Computed values

Q: What does WC give for Zr2Ru3NiSi2Ge (Amm2) (remark: doubtful: it includes the strain energy of another functional's geometry)?
A: The ΔH_mix relative to Zr2Ru3NiSi3 (Amm2) and Zr2Ru3NiGe3 (Amm2) is 19.98 meV/atom.

Task: estimate the DFT (LDA) result for Ti10B3C3Si4 (P2/m) (remark: doubtful: it includes the strain energy of another functional's geometry).
Answer: heat of formation -0.71 eV per atom